DFT results

Formula; Space group; Case; Method; Remark; Result; observed
titanium vanadium technetium oxide (Ti6VTc3O20); I4_1md, No. 109; element: V; PBEsol+U+V (U and V by linear response); -; energy gap at the PBEsol+U+V level 2.25 eV; -
TmNiP; P63/mmc; -; r²SCAN; -; "volumetric mass density 8.88 g/cm³; E_compound − E_competing phases -57 meV atom⁻¹; D(E_F) 0.40 per eV per atom"; -
Mo2SiO7; C2, No. 5; -; r2SCAN+rVV10; -; V/N 12.0 Å3/atom; -
yttrium palladium fluoride (YPdF7); P2_1, No. 4; -; r²SCAN; -; formation energy per atom -2.79 eV/atom; -
magnesium nickel sulfide (MgNi4S5); Amm2, No. 38; without spin polarization; r2SCAN+rVV10; -; "volumetric mass density 4.73 g/cm³; cohesive energy of the solid 4.33 eV/atom; D(E_F) 0.516 per eV per atom"; -
KMnMoO4F; C2/c, No. 15; -; r²SCAN; -; "largest atomic magnetic moment 4.06 Bohr magnetons; net magnetization 0.00 T; FM stabilisation energy against the most favourable competing order -41 meV per magnetic atom"; -
hafnium platinum carbide (Hf3PtC2); C2/m, No. 12; (010) face; r²SCAN; -; specific surface energy 1.87 J/m²; -
lanthanum cobalt indium oxide (LaCoInO5); Pmmm, No. 47; -; r2SCAN+U; the magnetic order is undecided; net magnetic moment μ 0.00 Bohr magnetons per atom; -
scandium vanadium oxide (ScV3O6); P1, No. 1; -; r2SCAN+U; -; calculated E_g (direct) 1.20 eV; -
Ti-Mo-Al compound Ti9Mo3Al4; Pm-3m, No. 221; -; r²SCAN; -; formation energy per atom -0.32 eV/atom; -
Ho2CrO2S4; P2_1/c, No. 14; -; r2SCAN+rVV10; -; V/N 16.4 Å3/atom; -
lanthanum titanium oxide (La3TiO6); Cmc2_1, No. 36; -; r2SCAN+U; -; "energy gain ΔE of the spin-spiral (SS) state vs. the lowest collinear state 0.0 meV per magnetic atom; canting angle from collinear alignment of the spin spiral's closest spins that rotate relative to each other 0.00 deg; twist rate of the spin spiral 0 ° per nm"; -
Na2BeSiO4; I-4, No. 82; -; HSE; -; calculated E_g (direct) 6.92 eV; -
TcTe2O6; Pmmn, No. 59; -; r²SCAN; -; "shear modulus μ 35 GPa; Young modulus 89 GPa"; -
ε-Fe2N; P-31m; -; r²SCAN; -; bulk elastic modulus 171 GPa; Fe2N (ζ, Pbcn): bulk modulus 162 GPa
Mn-Os-Ir-Ga compound Mn7OsIr2Ga2; I-4m2, No. 119; -; r²SCAN; -; "volumetric mass density 10.94 g/cm³; E_compound − E_competing phases -3 meV atom⁻¹; cohesive energy of the solid 4.56 eV/atom; D(E_F) 0.33 per eV per atom"; -
indium fluoride (In3F5); Pm, No. 6; -; HSE; -; calculated bandgap energy 2.93 eV; -
lanthanum scandium oxide (LaSc3O6); P2_1/c, No. 14; -; r²SCAN; -; "volumetric mass density 4.76 g/cm³; E_compound − E_competing phases 42 meV atom⁻¹; cohesive energy of the solid 7.11 eV/atom"; -
Bi2B6O9; C2, No. 5; (20-3) face; r2SCAN+rVV10; perhaps lowered by a distortion; specific surface energy 1.19 J/m²; -
tin selenide (SnSe2); Pa-3, No. 205; (302) face; r2SCAN+rVV10; -; specific surface energy 0.23 J/m²; -
lithium manganese aluminum oxide (Li3MnAl3O7); R-3m, No. 166; -; r2SCAN+U; -; "largest atomic magnetic moment 3.69 Bohr magnetons; net magnetization 0.00 T; FM stabilisation energy against the most favourable competing order -438 meV per magnetic atom"; -
vanadium palladium silicide (VPdSi); Pnma, No. 62; element: Si, hole: whole; r2SCAN, with a whole hole; may be 1 to 2 eV off in a magnet with no gap; "energy of the first inflection in the silicon K-edge XANES in the full core-hole (FCH) approximation 1839.3 eV; position of the first Si K-edge XANES peak (full core hole) 1842.5 eV; energy of the strongest Si K-edge peak (full core hole) 1842.5 eV"; -
MgCoSiO4; Pnma, No. 62; -; r2SCAN+U; -; calculated bandgap energy 3.38 eV; -
Mn-Rh-Cu compound Mn2RhCu3; P4/mmm, No. 123; -; r²SCAN; -; calculated bandgap energy 0.00 eV; -
Mn6AlSi; P4/mmm; -; r²SCAN; -; formation energy per atom -0.23 eV/atom; -
Ti5NbTe8; Pm; -; GGA-PBEsol; -; net magnetic moment μ 0.00 Bohr magnetons per atom; -
MgPNS2; P-3, No. 147; -; r2SCAN+rVV10; -; "volumetric mass density 2.53 g/cm³; E_compound − E_competing phases 224 meV atom⁻¹; cohesive energy of the solid 4.02 eV/atom"; -
thallium tungsten oxide (Tl2WO6); Pbcn, No. 60; -; HSE; -; calculated E_g (direct) 2.92 eV; -
Zr4C3N; R-3m, No. 166; -; the RPA on the bulk modulus (on r2SCAN's orbitals); -; B_0 (RPA) 242 GPa; -
La-Pd-Pb compound La2Pd3Pb5; Cmc2_1, No. 36; (001) face; r²SCAN; perhaps lowered by a distortion; specific surface energy 0.74 J/m²; -
MnAlSi; P4/mmm; -; r²SCAN; -; calculated bandgap energy 0.15 eV; -
Ag3Cu4O8; C2/m; double counting: following, bands: r2scan, kelvin: 600; r2SCAN+DMFT at 600 K; -; percentage of magnetic-ion-derived states at the poorer edge of the DMFT gap E_g, reported as 0 if E_g is zero or set by a wide band 0.00 %; -